First-principles data

| crystal | space group | functional | energy above hull [meV/atom] | density [g/cm³] |
|---|---|---|---|---|
| cesium titanium fluoride Cs2TiF5 | Pmmm, No. 47 | r²SCAN+U | 0.0 | 3.79 |